Computed values

We ran HISS on Mg4NiRhCo2Sb4 (I222) and found that its net magnetic moment μ is 0.30 μB per atom. When NiPtIr4 (Pm, #6) is calculated with HSE06, the net magnetic moment μ is 0.44 μB per atom.